First-principles data

Crystal  Case  Functional  Remark  Result
(101) surface of α-cristobalite SiO$_{2}$ with 4.9 Q³ silanols per nm²  reaction Si-O-H* + AlMe3 → Si-O-AlMe2* + CH4 (next cycle's ligand exchange; following O-H* + SiCl4 → O-SiCl3* + HCl and then O-SiCl3* + H2O → O-SiCl2(OH)* + HCl and then O-SiCl2(OH)* + H2O → O-SiCl(OH)2* + HCl and then O-SiCl(OH)2* + H2O → O-Si(OH)3* + HCl; the grafted Si is bonded to one O of the surface), A$_{cell}$ = 1.63 nm²  r2SCAN+rVV10  this method missed its lab check on barriers  barrier height ΔE‡ referenced to the adsorbed reactant state 0.54 eV; energy of the transition state with respect to the infinitely separated reactants -0.71 eV; activation barrier for the reverse reaction, starting from the adsorbed products 1.58 eV
β-Si$_{3}$N$_{4}$(0001) slab with 6.0 NH$_{2}$ and 6.0 NH surface sites per nm²  reaction N-H* + Al(OiPr)3 → N-Al(OiPr)2* + iPrOH (first ligand exchange), A$_{cell}$ = 1.50 nm²  r2SCAN+rVV10  this method missed its lab check on barriers  barrier height ΔE‡ referenced to the adsorbed reactant state 1.16 eV; energy of the transition state with respect to the infinitely separated reactants -1.22 eV; activation barrier for the reverse reaction, starting from the adsorbed products 0.38 eV
hydrogen-passivated Si(100)-2×1 surface with one hydrogen atom on each dimer atom  etch step (*Si)2(*SiH)SiH + HCl(g) → (*Si)2SiHCl + *SiH2 (HCl breaking the Si-Si dimer bond; biaxially strained by +2%), A$_{cell}$ = 1.23 nm²  r2SCAN+rVV10  this method missed its lab check on barriers  ΔE‡ relative to the adsorbed reactants 1.37 eV; effective barrier (largest energy rise from an earlier to a later state along the pathway) 1.37 eV
Ge(100)-(2×1) slab, one SH plus one H per dimer, every SH on the same row side  etch step (*Ge)2(*GeH)Ge(SH) + HF(g) + H2O(g) → (*Ge)2(*GeH)GeF + H2O(g) + H2S(g) (HF replacing SH, with H2O as the proton's relay), site atom Ge initially bonded to S (2.26 Å) and three Ge (2.45, 2.46, 2.50 Å), 1.28 nm² supercell  ωB97M-V//r2SCAN+rVV10  r2SCAN+rVV10 missed its lab check on barriers  intrinsic barrier from the adsorbed state 1.35 eV; E$_{TS}$ relative to the separated reactants 0.29 eV; reverse activation barrier relative to the adsorbed products 0.32 eV; overall barrier including desorption (largest rise from any state to a later one) 1.35 eV
amorphous Al$_{2}$O$_{3}$ with 7.2×10¹⁴ F atoms/cm²  ligand transfer F* + Si(CH3)3(NMe2) → NMe2* + SiF(CH3)3, which hands NMe2 to a top Al atom (originally bonded to 2 O and 2 F), 1.11 nm² slab cell  RPBE//r2SCAN+rVV10  r2SCAN+rVV10 missed its lab check on barriers; a higher saddle may lie on the way; one patch of a glass that a learned potential made; the surface is metastable, as it has a lower form  intrinsic barrier from the adsorbed state 1.02 eV; E$_{TS}$ relative to the separated reactants 0.93 eV; reverse activation barrier relative to the adsorbed products 0.39 eV; overall barrier including desorption (largest rise from any state to a later one) 1.02 eV